Relaxed structures from a DFT study of interstitial F at the Si core of the Lomer edge dislocation in SiC (F-43m)

They can include metastable forms and reference structures, such as a clean host or a free molecule. Learned potentials proposed many of the starting structures, and made any amorphous part.

The defect in the dipole's cell (C280FSi280, net moment 1 μB), relaxed in r2SCAN:
561
Lattice="15.3561 -15.482 -1.5404 15.3562 15.482 1.5401 0 0 12.3218" pbc="T T T"
Si 15.309 -13.821 -0.001
C 13.913 -12.652 -0.001
C 16.962 -12.725 -0.001
Si 15.747 -9.397 -0.001
Si 18.827 -9.441 -0.001
Si 12.738 -9.32 -0.002
Si 9.729 -9.207 -0.002
C 14.277 -8.265 -0.001
C 17.313 -8.304 -0.001
C 20.43 -8.349 -0.001
C 8.188 -8.195 -0.002
C 11.271 -8.207 -0.002
Si 6.649 -5.162 -0.003
Si 9.726 -5.162 -0.003
Si 12.74 -5.076 -0.003
Si 15.734 -4.99 -0.001
Si 18.822 -4.948 -0.001
Si 21.967 -4.879 -0.001
Si 25.121 -4.879 -0.001
C 8.188 -4.175 -0.002
C 5.173 -4.065 -0.005
C 11.202 -4.065 -0.006
C 14.168 -3.909 -0.001
C 17.217 -3.861 -0.001
C 20.34 -3.79 -0.001
C 26.748 -3.791 -0.001
C 23.544 -3.692 -0.001
Si 7.04 -1.053 -0.02
Si 9.335 -1.053 -0.022
Si 4.178 -0.68 0.003
Si 12.197 -0.68 0.003
Si 1.124 -0.584 0
Si 15.251 -0.584 0
Si 18.356 -0.516 -0.001
Si 28.732 -0.516 -0.001
Si 21.551 -0.365 -0.001
Si 25.537 -0.365 -0.001
C 15.058 -14.907 1.54
Si 14.072 -11.564 1.539
Si 17.121 -11.631 1.54
C 18.757 -10.559 1.54
C 15.663 -10.489 1.54
C 12.677 -10.374 1.539
Si 8.188 -7.183 1.538
Si 11.273 -7.187 1.538
Si 14.289 -7.197 1.539
Si 17.326 -7.193 1.54
Si 20.434 -7.202 1.54
Si 23.544 -7.207 1.539
C 6.64 -6.176 1.538
C 9.735 -6.176 1.538
C 12.78 -6.12 1.539
C 15.789 -6.083 1.539
C 18.867 -6.074 1.539
C 21.989 -6.035 1.539
Si 8.188 -3.178 1.543
Si 5.237 -3.03 1.536
Si 11.138 -3.03 1.535
Si 14.047 -2.825 1.539
Si 17.1 -2.76 1.539
Si 20.258 -2.667 1.539
Si 26.83 -2.667 1.539
Si 23.544 -2.537 1.539
C 6.761 -2.067 1.53
C 9.614 -2.067 1.529
C 3.922 -1.764 1.543
C 12.453 -1.764 1.543
C 15.47 -1.672 1.54
C 18.562 -1.612 1.539
C 28.526 -1.612 1.539
C 21.773 -1.48 1.539
C 25.315 -1.48 1.539
Si 6.215 1.446 1.546
Si 10.16 1.446 1.546
Si 3.038 1.598 1.54
Si 13.337 1.598 1.54
Si 16.422 1.661 1.54
Si 19.441 1.758 1.539
Si 27.647 1.758 1.539
Si 22.255 2.085 1.539
Si 24.833 2.085 1.539
C 8.189 2.497 1.528
C 4.764 2.658 1.54
C 11.612 2.658 1.54
C 14.77 2.757 1.54
C 17.819 2.83 1.539
C 20.702 3.048 1.539
C 26.386 3.048 1.539
C 23.544 3.322 1.538
Si 6.619 5.95 1.539
Si 9.756 5.95 1.539
Si 12.905 6.04 1.54
Si 15.984 6.084 1.539
Si 18.994 6.162 1.539
Si 22.003 6.274 1.538
C 8.188 7.113 1.539
C 11.302 7.132 1.539
C 14.418 7.178 1.54
C 17.455 7.217 1.539
C 20.461 7.275 1.538
Si 18.992 10.406 1.537
Si 12.91 10.533 1.539
Si 15.997 10.491 1.539
C 14.515 11.621 1.539
C 17.564 11.573 1.54
F 8.191 0.057 2.138
Si 15.31 -13.821 3.08
C 13.914 -12.652 3.08
C 16.964 -12.724 3.08
Si 15.748 -9.397 3.08
Si 18.827 -9.441 3.08
Si 12.738 -9.32 3.079
Si 9.729 -9.208 3.079
C 20.43 -8.35 3.081
C 14.277 -8.265 3.08
C 17.313 -8.304 3.08
C 8.188 -8.195 3.078
C 11.271 -8.208 3.079
Si 6.648 -5.165 3.08
Si 9.728 -5.164 3.079
Si 12.74 -5.076 3.08
Si 15.735 -4.991 3.08
Si 18.822 -4.948 3.08
Si 21.967 -4.879 3.079
Si 25.121 -4.88 3.079
C 8.188 -4.18 3.079
C 5.173 -4.064 3.081
C 11.202 -4.064 3.08
C 14.168 -3.909 3.081
C 17.217 -3.861 3.08
C 20.341 -3.791 3.079
C 26.747 -3.791 3.079
C 23.544 -3.692 3.079
Si 6.931 -1.07 3.058
Si 9.442 -1.067 3.055
Si 4.142 -0.682 3.09
Si 12.233 -0.682 3.089
Si 1.113 -0.584 3.08
Si 15.263 -0.584 3.08
Si 18.36 -0.516 3.08
Si 28.728 -0.516 3.079
Si 21.552 -0.365 3.079
Si 25.536 -0.365 3.079
C 5.836 0.364 3.096
C 10.541 0.364 3.096
C 2.775 0.514 3.081
C 13.601 0.514 3.08
C 16.674 0.575 3.08
C 19.765 0.672 3.079
C 27.323 0.673 3.079
C 22.726 1.068 3.079
C 24.362 1.068 3.079
Si 8.188 3.599 3.075
Si 4.903 3.764 3.081
Si 11.472 3.764 3.08
Si 14.611 3.85 3.08
Si 17.659 3.917 3.079
Si 20.61 4.1 3.079
Si 26.478 4.1 3.079
Si 23.544 4.287 3.079
C 6.59 4.793 3.082
C 9.786 4.793 3.082
C 12.975 4.923 3.081
C 16.069 4.992 3.08
C 19.055 5.108 3.079
C 22.014 5.269 3.079
C 25.074 5.269 3.078
Si 11.297 8.28 3.08
Si 14.405 8.289 3.08
Si 17.442 8.284 3.079
Si 20.458 8.295 3.079
C 9.743 9.447 3.08
C 12.864 9.408 3.08
C 15.942 9.398 3.08
C 18.952 9.362 3.079
Si 14.632 12.722 3.08
Si 17.684 12.657 3.08
C 16.262 13.81 3.08
C 15.065 -14.907 4.62
Si 14.073 -11.564 4.62
Si 17.122 -11.632 4.621
C 18.759 -10.56 4.621
C 15.664 -10.49 4.62
C 12.677 -10.375 4.619
Si 8.188 -7.184 4.619
Si 11.274 -7.188 4.619
Si 14.289 -7.198 4.62
Si 17.326 -7.193 4.62
Si 20.435 -7.203 4.62
Si 23.544 -7.207 4.619
C 6.64 -6.178 4.619
C 9.735 -6.178 4.619
C 12.78 -6.121 4.62
C 15.789 -6.083 4.621
C 18.868 -6.074 4.62
C 21.989 -6.035 4.62
Si 8.188 -3.17 4.61
Si 5.237 -3.022 4.621
Si 11.137 -3.021 4.619
Si 14.05 -2.827 4.623
Si 17.1 -2.76 4.62
Si 20.258 -2.666 4.62
Si 26.83 -2.667 4.62
Si 23.544 -2.537 4.619
C 6.764 -2.049 4.62
C 9.61 -2.048 4.617
C 3.916 -1.766 4.627
C 12.459 -1.765 4.626
C 15.471 -1.672 4.62
C 18.562 -1.612 4.62
C 28.525 -1.612 4.62
C 21.773 -1.48 4.619
C 25.315 -1.48 4.619
Si 6.215 1.427 4.622
Si 10.162 1.427 4.622
Si 3.04 1.597 4.621
Si 13.336 1.597 4.62
Si 16.422 1.661 4.62
Si 19.441 1.757 4.619
Si 27.647 1.758 4.619
Si 22.255 2.085 4.619
Si 24.833 2.085 4.619
C 8.188 2.411 4.609
C 4.772 2.657 4.621
C 11.603 2.657 4.621
C 14.768 2.758 4.621
C 17.818 2.83 4.62
C 20.702 3.048 4.619
C 26.386 3.048 4.619
C 23.544 3.322 4.619
Si 6.619 5.949 4.62
Si 9.756 5.949 4.62
Si 12.904 6.04 4.621
Si 15.984 6.084 4.62
Si 18.994 6.162 4.619
Si 22.002 6.274 4.619
C 8.188 7.112 4.62
C 11.301 7.132 4.621
C 14.418 7.177 4.621
C 17.454 7.216 4.62
C 20.461 7.274 4.619
Si 18.991 10.405 4.621
Si 12.909 10.533 4.62
Si 15.996 10.491 4.62
C 14.514 11.621 4.62
C 17.563 11.573 4.621
Si 15.313 -13.821 6.16
C 13.916 -12.653 6.16
C 16.968 -12.725 6.161
Si 15.749 -9.398 6.16
Si 18.828 -9.442 6.161
Si 12.738 -9.32 6.16
Si 9.729 -9.208 6.159
C 20.432 -8.352 6.16
C 14.278 -8.266 6.16
C 17.314 -8.305 6.161
C 8.188 -8.196 6.159
C 11.271 -8.209 6.159
Si 6.65 -5.161 6.157
Si 9.726 -5.161 6.157
Si 12.738 -5.075 6.16
Si 15.735 -4.991 6.161
Si 18.822 -4.948 6.16
Si 21.967 -4.879 6.16
Si 25.121 -4.879 6.16
C 8.188 -4.173 6.152
C 5.176 -4.062 6.16
C 11.199 -4.061 6.159
C 14.168 -3.91 6.162
C 17.217 -3.861 6.16
C 20.34 -3.79 6.16
C 26.747 -3.791 6.16
C 23.544 -3.692 6.16
Si 7.037 -1.036 6.161
Si 9.339 -1.036 6.159
Si 4.172 -0.68 6.165
Si 12.203 -0.68 6.164
Si 1.122 -0.584 6.161
Si 15.253 -0.584 6.16
Si 18.357 -0.516 6.16
Si 28.731 -0.516 6.16
Si 21.551 -0.365 6.16
Si 25.537 -0.365 6.16
C 5.892 0.375 6.166
C 10.483 0.374 6.166
C 2.796 0.514 6.161
C 13.58 0.514 6.161
C 16.667 0.575 6.16
C 19.762 0.672 6.16
C 27.326 0.673 6.16
C 22.726 1.068 6.159
C 24.362 1.068 6.159
Si 8.188 3.574 6.154
Si 4.906 3.762 6.161
Si 11.469 3.762 6.161
Si 14.609 3.85 6.161
Si 17.658 3.917 6.16
Si 20.609 4.099 6.159
Si 26.479 4.099 6.159
Si 23.544 4.287 6.159
C 6.596 4.783 6.159
C 9.78 4.783 6.159
C 12.972 4.922 6.161
C 16.068 4.992 6.16
C 19.054 5.107 6.16
C 22.014 5.269 6.159
C 25.074 5.269 6.159
Si 11.297 8.279 6.16
Si 14.405 8.288 6.161
Si 17.442 8.284 6.161
Si 20.458 8.294 6.16
C 9.743 9.447 6.16
C 12.864 9.408 6.161
C 15.942 9.398 6.161
C 18.951 9.361 6.161
Si 14.631 12.722 6.161
Si 17.681 12.655 6.164
C 16.261 13.81 6.161
C 15.067 -14.907 7.701
Si 14.074 -11.565 7.7
Si 17.124 -11.632 7.701
C 18.76 -10.561 7.701
C 15.665 -10.49 7.701
C 12.678 -10.375 7.7
Si 8.188 -7.184 7.698
Si 11.273 -7.187 7.698
Si 14.289 -7.198 7.7
Si 17.326 -7.193 7.701
Si 20.435 -7.202 7.699
Si 23.544 -7.207 7.699
C 6.641 -6.177 7.697
C 9.734 -6.177 7.697
C 12.78 -6.121 7.699
C 15.789 -6.084 7.701
C 18.867 -6.074 7.7
C 21.989 -6.034 7.699
Si 8.188 -3.175 7.696
Si 5.249 -3.018 7.7
Si 11.126 -3.018 7.699
Si 14.043 -2.823 7.702
Si 17.097 -2.759 7.7
Si 20.257 -2.666 7.7
Si 26.831 -2.667 7.7
Si 23.544 -2.537 7.7
C 6.771 -2.05 7.696
C 9.604 -2.05 7.695
C 3.928 -1.761 7.704
C 12.447 -1.761 7.703
C 15.466 -1.671 7.701
C 18.56 -1.612 7.7
C 28.528 -1.612 7.7
C 21.772 -1.48 7.7
C 25.316 -1.48 7.7
Si 6.234 1.435 7.704
Si 10.142 1.435 7.704
Si 3.047 1.597 7.702
Si 13.328 1.597 7.701
Si 16.418 1.661 7.7
Si 19.439 1.758 7.7
Si 27.649 1.758 7.7
Si 22.255 2.085 7.7
Si 24.833 2.085 7.7
C 8.187 2.409 7.699
C 4.779 2.655 7.701
C 11.596 2.655 7.701
C 14.763 2.756 7.701
C 17.816 2.829 7.7
C 20.701 3.048 7.7
C 26.387 3.048 7.7
C 23.544 3.322 7.699
Si 6.622 5.945 7.699
Si 9.753 5.945 7.699
Si 12.903 6.039 7.701
Si 15.983 6.084 7.701
Si 18.993 6.161 7.7
Si 22.002 6.274 7.699
C 8.188 7.111 7.699
C 11.299 7.129 7.7
C 14.417 7.177 7.701
C 17.454 7.216 7.7
C 20.46 7.273 7.7
Si 18.993 10.407 7.701
Si 12.91 10.534 7.7
Si 15.997 10.491 7.702
C 14.515 11.621 7.701
C 17.563 11.572 7.703
Si 15.314 -13.821 9.241
C 13.916 -12.653 9.241
C 16.969 -12.726 9.241
Si 15.748 -9.398 9.24
Si 18.827 -9.441 9.24
Si 12.738 -9.32 9.24
Si 9.729 -9.208 9.239
C 14.277 -8.266 9.24
C 17.314 -8.304 9.24
C 20.43 -8.349 9.238
C 8.188 -8.195 9.239
C 11.27 -8.207 9.239
Si 6.648 -5.163 9.237
Si 9.727 -5.163 9.237
Si 12.738 -5.075 9.238
Si 15.733 -4.99 9.241
Si 18.821 -4.948 9.24
Si 21.966 -4.879 9.24
Si 25.121 -4.879 9.24
C 8.188 -4.18 9.235
C 5.175 -4.064 9.237
C 11.2 -4.064 9.236
C 14.166 -3.908 9.241
C 17.216 -3.86 9.24
C 20.34 -3.79 9.24
C 26.748 -3.791 9.24
C 23.544 -3.692 9.24
Si 7.037 -1.042 9.238
Si 9.339 -1.042 9.237
Si 4.177 -0.678 9.244
Si 12.198 -0.678 9.244
Si 1.125 -0.583 9.241
Si 15.251 -0.583 9.241
Si 18.356 -0.516 9.24
Si 28.732 -0.516 9.24
Si 21.551 -0.365 9.24
Si 25.537 -0.365 9.24
C 5.899 0.377 9.245
C 10.477 0.377 9.244
C 2.799 0.514 9.242
C 13.576 0.514 9.242
C 16.665 0.575 9.241
C 19.762 0.672 9.24
C 27.326 0.673 9.24
C 22.725 1.068 9.24
C 24.362 1.068 9.24
Si 8.188 3.579 9.24
Si 4.908 3.761 9.242
Si 11.467 3.761 9.242
Si 14.608 3.849 9.241
Si 17.658 3.917 9.241
Si 20.609 4.099 9.24
Si 26.479 4.099 9.24
Si 23.544 4.287 9.24
C 6.596 4.785 9.239
C 9.78 4.785 9.239
C 12.971 4.921 9.241
C 16.067 4.991 9.241
C 19.054 5.107 9.24
C 22.014 5.269 9.24
C 25.074 5.269 9.24
Si 11.297 8.28 9.239
Si 14.405 8.289 9.241
Si 17.442 8.284 9.24
Si 20.458 8.294 9.239
C 9.743 9.447 9.24
C 12.864 9.408 9.24
C 15.942 9.398 9.241
C 18.952 9.361 9.24
Si 14.634 12.723 9.241
Si 17.688 12.658 9.242
C 16.266 13.811 9.241
C 15.066 -14.907 10.781
Si 14.073 -11.564 10.781
Si 17.122 -11.631 10.781
C 18.758 -10.559 10.78
C 15.663 -10.489 10.781
C 12.677 -10.374 10.78
Si 8.188 -7.183 10.779
Si 11.273 -7.187 10.779
Si 14.289 -7.198 10.78
Si 17.326 -7.193 10.781
Si 20.434 -7.202 10.78
Si 23.544 -7.207 10.78
C 6.641 -6.177 10.779
C 9.735 -6.176 10.779
C 12.78 -6.121 10.779
C 15.789 -6.083 10.781
C 18.867 -6.074 10.78
C 21.988 -6.035 10.78
Si 8.188 -3.177 10.774
Si 5.245 -3.023 10.776
Si 11.13 -3.022 10.775
Si 14.043 -2.823 10.782
Si 17.097 -2.759 10.781
Si 20.257 -2.666 10.78
Si 26.831 -2.667 10.78
Si 23.544 -2.537 10.78
C 6.764 -2.06 10.769
C 9.611 -2.06 10.768
C 3.928 -1.761 10.783
C 12.447 -1.761 10.783
C 15.466 -1.671 10.781
C 18.56 -1.612 10.781
C 28.528 -1.612 10.781
C 21.772 -1.48 10.78
C 25.316 -1.48 10.78
Si 6.239 1.437 10.786
Si 10.136 1.437 10.786
Si 3.049 1.597 10.783
Si 13.327 1.597 10.782
Si 16.418 1.661 10.781
Si 19.439 1.757 10.781
Si 27.649 1.758 10.78
Si 22.255 2.085 10.78
Si 24.833 2.085 10.78
C 8.187 2.418 10.783
C 4.781 2.655 10.783
C 11.595 2.655 10.783
C 14.763 2.756 10.782
C 17.816 2.829 10.781
C 20.701 3.048 10.78
C 26.387 3.048 10.78
C 23.544 3.322 10.78
Si 6.619 5.951 10.778
Si 9.757 5.951 10.778
Si 12.904 6.04 10.78
Si 15.984 6.084 10.781
Si 18.994 6.162 10.78
Si 22.003 6.274 10.78
C 8.188 7.113 10.779
C 11.301 7.133 10.779
C 14.418 7.177 10.781
C 17.454 7.216 10.78
C 20.461 7.274 10.779
Si 18.994 10.407 10.779
Si 12.91 10.534 10.781
Si 15.998 10.492 10.781
C 14.516 11.622 10.781
C 17.565 11.574 10.782
C 5.905 0.372 12.327
C 10.47 0.372 12.327
C 2.799 0.513 12.323
C 13.577 0.513 12.322
C 16.666 0.575 12.321
C 19.762 0.672 12.321
C 27.326 0.673 12.321
C 22.726 1.068 12.32
C 24.362 1.068 12.32
Si 8.188 3.609 12.316
Si 4.905 3.765 12.321
Si 11.471 3.764 12.321
Si 14.61 3.85 12.321
Si 17.659 3.917 12.321
Si 20.61 4.1 12.32
Si 26.478 4.1 12.32
Si 23.544 4.287 12.32
C 6.59 4.796 12.316
C 9.786 4.796 12.315
C 12.974 4.923 12.321
C 16.068 4.992 12.321
C 19.055 5.108 12.32
C 22.014 5.269 12.32
C 25.074 5.269 12.32
Si 11.297 8.28 12.32
Si 14.406 8.289 12.321
Si 17.443 8.284 12.32
Si 20.458 8.295 12.32
C 9.743 9.447 12.32
C 12.865 9.408 12.321
C 15.943 9.398 12.321
C 18.952 9.361 12.319
Si 14.634 12.723 12.321
Si 17.688 12.659 12.322
C 16.266 13.811 12.321
